Computed values

formula & symmetry & theory & largest atom-resolved magnetic moment [μ_B] & magnetization [T] & absolute spin polarisation at the Fermi level [%] & E(lowest non-FM order) − E(FM) [meV per magnetic atom] \\
\hline
Mo4O7F & P1 & r2SCAN meta-GGA & 0.41 & 0.00 & 0.00 & -6 \\